Calculated properties

Task: estimate the DFT-r2SCAN result for LaEuPd2As2 (P-3m1).
Answer: Drude plasma frequency 2.34 eV, Fermi velocity vF (rms) 2.78 ×10⁵ m/s, interconnect figure of merit ρλ 29.6 ×10⁻¹⁶ Ω m², lowest plasma frequency ωp 0.75 eV, max. plasma freq. 2.82 eV and ρλ product along the best axis 20.3 ×10⁻¹⁶ Ω m²

Task: estimate the DFT-r2SCAN result for CaMgAgZn2 (Imm2).
Answer: Drude plasma frequency 6.68 eV, Fermi velocity vF (rms) 8.46 ×10⁵ m/s, interconnect figure of merit ρλ 9.96 ×10⁻¹⁶ Ω m², lowest plasma frequency ωp 6.58 eV, max. plasma freq. 6.87 eV and ρλ product along the best axis 9.20 ×10⁻¹⁶ Ω m²